- zinc-blende SiC, platinum-for-silicon substitution: DD-RSH-CAM zero-phonon line (ZPL) for hole capture at q = 0 1.36 eV, reorganization energy for hole capture by the q = 0 defect 0.29 eV, mean phonon energy ħω for hole capture at q = 0 82 meV, lower-bound estimate of the Huang–Rhys parameter S for hole trapping in charge state 0 3.5, classical barrier height E$_b$ for nonradiative h⁺ capture at q = 0 1.01 eV, emission peak energy for radiative hole capture in charge state 0 1.08 eV
- ordered Hf$_{0.5}$Zr$_{0.5}$O$_2$ (P2$_1$), cerium-for-zirconium substitution, atomically ordered alloy: HSE (remark: not checked against measurements) zero-phonon line (ZPL) for hole capture at q = -1 3.47 eV, reorganization energy for hole capture by the q = -1 defect 1.00 eV, mean phonon energy ħω for hole capture at q = -1 74 meV, lower-bound estimate of the Huang–Rhys parameter S for hole trapping in charge state -1 13.5, classical barrier height E$_b$ for nonradiative h⁺ capture at q = -1 1.52 eV, emission peak energy for radiative hole capture in charge state -1 2.47 eV
- α-Si$_3$N$_4$ (P31c), arsenic at an interstitial site: r2SCAN with HSE06 band edges (remark: a lower state may be missing) zero-phonon line (ZPL) for electron capture at q = +1 3.38 eV, Franck-Condon shift d$_{FC}$ for capture of an electron by a center of charge +1 1.38 eV, average phonon energy for electron capture in charge state +1 63 meV, lower bound on the Huang–Rhys factor S for electron capture in charge state +1 22.0, classical energy barrier to non-radiative electron capture by the defect in charge state +1 0.73 eV, full width at half maximum of the emission band at 300 K for electron capture at charge +1 0.76 eV
- baddeleyite (ZrO$_2$), palladium-for-zirconium substitution: DD-RSH-CAM zero-phonon line (ZPL) for electron capture at q = -1 3.36 eV, Franck-Condon shift d$_{FC}$ for capture of an electron by a center of charge -1 1.90 eV, average phonon energy for electron capture in charge state -1 48 meV, classical energy barrier to non-radiative electron capture by the defect in charge state -1 0.28 eV, vertical emission energy for radiative electron capture by the -1 state 1.47 eV, full width at half maximum of the emission band at 300 K for electron capture at charge -1 0.83 eV